Calculations on a neutral W-site vacancy (V_W) in epsilon-Fe2N-type W₂C (27-atom host supercell, W-rich regime) with PET-MAD-S 1.6 (machine-learned potential) yield a formation enthalpy of 1.98 eV.
Calculations on orthorhombic LaTh₃Zn₂ (space group Fmm2) with r2SCAN yield a heat of formation of -0.15 eV atom⁻¹.
Calculations on the rhombohedral PbSnSeTe(112̄0) surface (space group R3m) (8.8 Å thick film) with HSE06@PBE yield an electron affinity of 3.63 eV.
Calculations on CoNi2Al3 (space group P-3m1) with r2SCAN (remark: doubtful: it includes the strain energy of another functional's geometry) yield an E_mix (ref. NiAl and CoAl, both Pm3̄m) of 32.59 meV per atom.
With PBE, we obtain for a substitutional Cl impurity at the S site (Cl_S) (next to 2 Zn) in orthorhombic MgCd₂ZnS₂O₂ (space group Amm2) (1/8 substitution) a unit cell dimension a of 3.811 Å, a lattice parameter b of 8.895 Å, a lattice parameter c of 9.453 Å, an average distance from the dopant site to its 2 nearest neighbors of 2.449 Å and a relative change in volume per atom of 2.267 %.
With PBE, we obtain for rhombohedral NiAl (space group R3̄m) (biaxial ε_∥ = +1.6% in (0001) ∥ {111}_cubic) a unit cell dimension a of 2.775 Å and a lattice parameter c of 11.63 Å.
Calculations on the orthorhombic FeNiB₂(010) surface (space group Amm2) (8.4 Å thick film) with BLYP (remark: doubtful) yield a work function Φ of 4.19 eV.
With WC, we obtain for the orthorhombic NiGe(100) surface (space group Pnma) (5.3 Å thick film) an average DOS within approximately ±0.2 eV of the Fermi level of 0.630 states/eV per atom.
With PBE, we obtain for trigonal Al₅GaN₆ (space group P31m) a B_0 of 191 GPa.
With PBE, we obtain for orthorhombic LuFe₂B₂C (space group Fmmm) an average DOS within approximately ±0.4 eV of the Fermi level of 0.446 states/eV per atom, an electron spin polarization in an energy window around E_F of -52.79 % and a highest spin moment of any atom of 1.678 Bohr magnetons.
With r2SCAN, we obtain for Bi substituting for Se (next to 2 Hf and 1 Ta) in a sheet of HfTaSe4 (12.5% Bi) (remark: doubtful) a work function Φ of 4.95 eV.
Calculations on B3N2P (space group Imm2) with LDA yield a volume of 7.5 Å³ per atom.